Calculated properties

| compound | space group | case | method | remark | result | experiment |
|---|---|---|---|---|---|---|
| CoPtCu₁₀ | #12 | - | MACE-MPA-0 (machine-learned potential) | - | V/N 12.3 Å³ per atom | - |
| BaV₂PdO₈ | #147 | biaxial ε_∥ = -1%, (112̄0) plane | SevenNet-l3i5 (machine-learned potential) | - | total energy per atom referenced to zero strain 0.745 meV/atom; average of the two in-plane principal stresses (tension taken as positive) -0.787 GPa | - |
| ordered Bi₂Te₂.₂₅S₀.₇₅ | #6 | - | PET-OMAD-S+D3(BJ) (machine-learned potential) | - | V/N 29.5 Å³ per atom | - |
| MgAs₂ | #98 | under +1.8% shear between [110] and [001] | PET-OMat-S+D3(BJ) (machine-learned potential) | - | total energy per atom referenced to zero strain 0.531 meV/atom; shear stress 0.389 GPa | - |
| AuCu₅Ga₂ | #139 | - | PBEsol | - | formation energy -0.09 eV/atom | - |
| Cd4PbS5 | R3m | - | PBEsol | - | electron band mass 0.22 m0 | - |
| IrGe₂ | #58 | - | r2SCAN | - | V/N 17.1 Å³ per atom | - |
| ScLa₂Y | #119 | - | HSE06 | - | lowest ω_opt(Γ) (< 0 if imaginary) -41.35 cm⁻¹ | - |
| Cs₂ZrCl₆ | #164 | +0.5% [11̄00] uniaxial strain | HSE06 | without LO-TO splitting | highest phonon wavenumber at q = 0 (without LO–TO splitting) 320 cm⁻¹ | - |
| TiO2-II | Pbcn | - | HISS | - | theoretical E_g^dir 5.020 eV | TiO2 (anatase, I41/amd): smallest direct gap 3.5 eV |
| YWB4 | P6/mmm | - | PBEsol | - | formation energy -0.53 eV/atom | - |
| PtPd₂Al | #140 | - | BEEF-vdW | - | theoretical energy band gap 0.00 eV | - |
| AuCu₂PSe₄ | #121 | - | r2SCANh | - | theoretical E_g^dir 0.769 eV | - |
| KTaP₂ | #122 | - | r2SCAN | doubtful | total (electronic + ionic) dielectric constant 20.9 | - |
| ZrOTe | #129 | - | LDA | - | theoretical energy band gap 0.41 eV | - |
| Mg₂PtCu | #123 | - | HSE06 | - | bulk modulus K 98 GPa | - |